DFT results

Task: estimate the RPBE result for the (114) surface of TmCuAs2 (space group I4/mmm) (remark: on (114), nearest to Cu).
Answer: RPBE energy barrier for dissociative chemisorption of H₂(g) 0.65 eV, E_TS for H₂ dissociation in RPBE 0.65 eV and E_ads(dissociated H₂, adjacent fragments, RPBE) 0.20 eV

Q: What does RPBE give for the Pd₂LaGe₂(103) surface (space group I4/mmm, no. 139)?
A: The RPBE energy barrier for dissociative chemisorption of H₂(g) is 0.45 eV, the E_TS for H₂ dissociation in RPBE is 0.45 eV and the E_ads(dissociated H₂, adjacent fragments, RPBE) is 0.29 eV.

Q: What does RPBE give for the AlPtYb(101) surface (space group Pnma, no. 62)?
A: The RPBE energy barrier for dissociative chemisorption of H₂(g) is 0.40 eV, the E_ads(dissociated H₂, adjacent fragments, RPBE) is -0.17 eV and the E_TS for H₂ dissociation in RPBE is 0.40 eV.

Q: What does RPBE give for the SnPt₂Mg₂Si(101) surface (space group P2₁/m, no. 11) (remark: on (101), nearest to Pt)?
A: The RPBE energy barrier for dissociative chemisorption of H₂(g) is 0.37 eV, the E_TS for H₂ dissociation in RPBE is 0.37 eV and the E_ads(dissociated H₂, adjacent fragments, RPBE) is 0.05 eV.

Task: estimate the RPBE result for the rock-salt zirconium(IV) carbide(100) surface.
Answer: RPBE energy barrier for dissociative chemisorption of H₂(g) 0.74 eV, E_TS for H₂ dissociation in RPBE 0.74 eV and E_ads(dissociated H₂, adjacent fragments, RPBE) 0.59 eV

Q: What does RPBE give for the PdLaSi₃(100) surface (space group I4mm, no. 107) (remark: on (100), nearest to La and Si)?
A: The RPBE energy barrier for dissociative chemisorption of H₂(g) is 0.80 eV and the E_TS for H₂ dissociation in RPBE is 0.80 eV.

Task: estimate the RPBE result for the (110) surface of Y3Cu4Sn4 (space group Immm) (remark: on (110), nearest to Sn).
Answer: RPBE energy barrier for dissociative chemisorption of H₂(g) 0.65 eV, RPBE activation energy for H₂* dissociation 0.75 eV, E_TS for H₂ dissociation in RPBE 0.65 eV and E_ads(dissociated H₂, adjacent fragments, RPBE) 0.10 eV